CsCl-type AuY was studied in AM05, where its density of states within about 0.2 eV of the Fermi level equals 0.598 states/eV per atom and its mean Fermi velocity equals 6.167 10⁵ m/s.